MnCoPtNi in Pmmm
functional: DFT (PBEsol)
remark: doubtful
magnetic moment: 1.20 μB per atom

CoRu$_{2}$ in Fm$\bar{3}$m
functional: r2SCAN meta-GGA
magnetic moment: 0.70 μB per atom

FePtGe$_{2}$ in P2$_{1}$, (001) plane strained biaxially by +2.4%, remaining dimensions unchanged
functional: DFT (PBE)
magnetic moment: 0.00 μB per atom

Eu3CdNb2O9 in P-3m1
functional: PBE+U
magnetic moment: 1.40 μB per atom

Sc$_{2}$MnS$_{4}$ in Fd$\bar{3}$m, uniaxial [001] strain of -0.8%
functional: PW91
magnetic moment: 0.71 μB per atom

Ni in Fm-3m
functional: rev-vdW-DF2
magnetic moment: 0.63 μB per atom
measured: saturation moment per atom = 0.62 μB (ground state)

VS2, sheet, -1.5% uniaxial strain in its plane, at right angles to a shortest lattice vector
functional: RPBE
magnetic moment: 0.32 μB per atom

Fe$_{2}$Te$_{3}$O$_{9}$ in P6$_{3}$/m
functional: PBE+U
magnetic moment: 0.00 μB per atom

Pb$_{2}$FeTaO$_{6}$ (lead ferrotantalate) in P4/mmm
functional: LAK
remark: not the ground state
magnetic moment: 0.50 μB per atom

Cr$_{3}$Te$_{4}$, two-dimensional crystal
functional: DFT (PBEsol)
magnetic moment: 1.43 μB per atom

MnTaP$_{2}$ in P$\bar{3}$m1, fixed MnVP$_{2}$ cell
functional: DFT (PBE)
magnetic moment: 0.39 μB per atom

CoMnP in P$\bar{6}$2m, input structure in space group P$\bar{6}$2m
functional: DFT (PBEsol)
magnetic moment: 0.97 μB per atom
measured: CoMnP (Pnma): saturation moment per atom = 1 μB (approximate)